Simulation summary

With PBEsol + dilute-defect thermodynamics with r²SCAN vibrations, we obtain for Al vacancy in Al2Ti in Cmmm (site of multiplicity 2 and symmetry mmm, lowest such form found, with the a axis shorter than b) (remark: the same calculation in r2SCAN missed its lab check on diffusion in compounds) a log10 of the equilibrium concentration per lattice site at 400 °C (stoichiometric crystal) of -13.2, a log10 of the equilibrium concentration per lattice site at 400 °C (0.2 at.% excess Al) of -15.0 and a log10 of the equilibrium concentration per lattice site at 400 °C (0.2 at.% excess Ti) of -11.4.